First-principles data

| formula | system | theory | ¹⁴N isotropic hyperfine coupling constant [MHz] | nitrogen-14 anisotropic hyperfine parameter (A∥ − a)/2 [MHz] | ¹⁴N nuclear quadrupole coupling constant [MHz] | quadrupole asymmetry parameter | atomic spin population (Voronoi partitioning) [electrons] | site-projected net spin of s character (PAW sphere) [electrons] |
|---|---|---|---|---|---|---|---|---|
| w-AlN | Cr_Al center, charge 0, spin 3/2, about Cs symmetry, nucleus: N with 3 Al at 1.89 Å and 1 Cr at 1.97 Å, 1.97 Å from the atom with the most spin | HSE06 | -3.13 | -0.85 | 0.69 | 0.31 | 0.009 | -0.004 |